A Zn atom (bonded to 4 O; 2.89 Å from the defect) at an O vacancy (charge 0; the missing O was bonded to 1 In and 3 Zn; nearest metals In at 1.5 Å, Zn at 1.9 Å, Zn at 2.2 Å, Zn at 2.9 Å and Zn at 3.3 Å) in In-Zn-O in the amorphous phase (In:Zn at. ratio 1:1) was studied in r²SCAN (remark: such values missed their lab check; a learned potential made the glass), where its ⁶⁷Zn NQCC (C_Q) equals 47.9 MHz and its EFG asymmetry parameter η equals 0.13.